Computed values

Calculations on CdAg$_{3}$ (Pm-3m, #221) with DFT (LDA) yield a theoretical bandgap energy of 0.00 eV.
With DFT-r2SCAN, we obtain for Zn$_{2}$PbMg$_{2}$Te$_{5}$ (R3m, #160) a formation enthalpy of -0.67 eV atom⁻¹.